Computed values

B2GP-PLYP-D3(BJ)//ωB97X-D3(BJ) run on MgF(NH2) → MgF + NH2 (gas phase) (remark: not checked against measurements) finished: bond cleavage energy at 0 K = 3.48 eV